Calculations on a neutral Mg-on-Zn antisite in Mg7Zn [P-6m2] (48-atom cell, Zn-rich) with rVV10 (remark: doubtful: it includes the strain energy of another functional's geometry) yield a defect formation energy of 0.2 eV.